{"compound": "rhombohedral Ba1 Hf1 S3", "space_group": "R-3", "method": "DFT-LDA", "average electron effective mass [m0]": 0.76}
{"compound": "monoclinic O8 Si3 Ti1", "space_group": "P2/m", "system": "+1% (001) biaxial strain", "method": "optB88-vdW", "remark": "doubtful", "average electron effective mass [m0]": 1.13}
{"compound": "monoclinic Bi1 Ca2 Nb1 O6", "space_group": "C2/m", "system": "[010] axis strained uniaxially by -3%", "method": "DFT (PBEsol)", "remark": "doubtful", "average electron effective mass [m0]": 0.50}
{"compound": "tetragonal F4 K2 O2 Te1", "space_group": "I4/m", "method": "DFT-LDA", "average electron effective mass [m0]": 0.84}
{"compound": "monoclinic Ag3 P11", "space_group": "Cm", "system": "at 3 GPa", "method": "DFT (PBEsol)", "average electron effective mass [m0]": 0.44}
{"compound": "monoclinic Al2 As4 B1 In1", "space_group": "Cm", "method": "r2SCAN meta-GGA", "remark": "doubtful: the gap is so narrow that the bands may be inverted", "average electron effective mass [m0]": 0.19}
{"compound": "triclinic Ga1 Nb2 O8 Sc1", "space_group": "P-1", "method": "DFT (PBEsol)", "remark": "doubtful", "average electron effective mass [m0]": 1.81}
{"compound": "tetragonal Cl8 K1 Na1 Tl2", "space_group": "I-4", "system": "[100] axis strained uniaxially by -1%", "method": "PBEsol+D3(BJ)", "average electron effective mass [m0]": 0.54}
{"compound": "monoclinic O8 Si1 Y4", "space_group": "C2/m", "method": "DFT (PBEsol)", "average electron effective mass [m0]": 0.56}
{"compound": "Mg2CuInSe4", "space_group": "I-4", "system": "at 6 GPa", "method": "DFT (PBEsol)", "average electron effective mass [m0]": 0.13}
{"compound": "HP1-SiS₂", "method": "rev-vdW-DF2", "average electron effective mass [m0]": 0.56}
{"compound": "Sr2SnZr3O9", "space_group": "P4/mmm", "method": "DFT (PBEsol)", "average electron effective mass [m0]": 0.87}
{"compound": "orthorhombic Ca3 O4 Zn1", "space_group": "Amm2", "method": "DFT (PBEsol)", "average electron effective mass [m0]": 0.41}
{"compound": "orthorhombic Cu1 Hf1 Li1 S4 Zn1", "space_group": "P222", "method": "r2SCAN meta-GGA", "average electron effective mass [m0]": 0.52}
{"compound": "monoclinic ZnWO₄", "system": "+2% (010) biaxial strain", "method": "GAM", "average electron effective mass [m0]": 1.90}
{"compound": "CTe2", "space_group": "P42/mnm", "method": "r2SCAN+D3(BJ)", "average electron effective mass [m0]": 0.65}